[BEEF-vdW] Co4MoTi3 in R-3m, No. 166: ΔHf = -0.2 eV per atom
[PBEsol+DMFT] AlFeRuCr in F-43m, No. 216: largest screened d-shell local moment in the paramagnetic phase = 1.210 μB, largest instantaneous d-shell magnetic moment = 2.289 μB, quasiparticle mass enhancement 1/Z = 2.156